First-principles data

Calculations on Ba2ZnO3 (#71) (+1% axial strain in the [100] direction) with DSH yield a calculated smallest direct gap of 3.199 eV. With HSE06+D3, we obtain for Ga3AlSe2S2 (#156) a calculated smallest direct gap of 2.579 eV and a hole mass (harmonic mean over directions) of 0.528 m_e. Calculations on YbOCl (ytterbium oxychloride) (#166) (-1% axial strain in the [11-20] direction) with B3LYP (remark: 4f levels left out) yield a calculated smallest direct gap of 6.963 eV. Calculations on ordered CdS0.125Se0.875 (#156) with HSE06 yield a calculated smallest direct gap of 1.581 eV. With HSEsol, we obtain for La4NiO8 (Cmmm) (+0.5% uniaxial strain along [001]) a calculated smallest direct gap of 2.065 eV. Calculations on pre-perovskite PTO (#87) (at 5 GPa) with r2SCAN yield a calculated smallest direct gap of 2.466 eV. Calculations on HfSn4S4Se6 (#156) with HSE06+D3(BJ) yield a calculated smallest direct gap of 1.664 eV and a median energy of the optical transitions of 5.498 eV. Calculations on TePCl (#156) with DD-PBE0 yield a calculated smallest direct gap of 1.416 eV. With DSH, we obtain for SnC2N2Se2 (#2) a calculated smallest direct gap of 3.502 eV. With HSE06, we obtain for AlPb2NbO6 (Amm2) (on the lattice of ScPb2NbO6) a calculated smallest direct gap of 3.515 eV. Calculations on C10H8Br2F2Sb2Pt (#2) (-1% biaxial strain parallel to (100)) with HSE06+D3 yield a calculated smallest direct gap of 0.947 eV, an energy relative to the unstrained cell of 0.328 meV/atom and a mean in-plane stress, positive in tension of -0.116 GPa. With LDA, we obtain for AlBiS (C2/m) (on the lattice of InBiS) a calculated smallest direct gap of 0.846 eV.